Computed values

[r2SCAN meta-GGA] (110)-oriented TaPt₈ surface in No. 139, 17.7 Å slab: surface energy = 1.87 J/m2
[GGA-PBEsol] Ga₃AlN₂P₂ in No. 160, substitutional C impurity at the N site (next to 4 Ga), with 12.5% carbon: density of states within about 0.4 eV of the Fermi level = 0.106 states/eV per atom
[r2SCAN meta-GGA] Al in No. 139 (remark: doubtful): density of states within about 0.4 eV of the Fermi level = 0.341 states/eV per atom
[PBEsol+DMFT] MnWIr₆ in No. 187 (remark: not the ground state): largest lasting moment of a d shell in the paramagnet = 2.571 μB, largest instantaneous moment of a d shell = 3.094 μB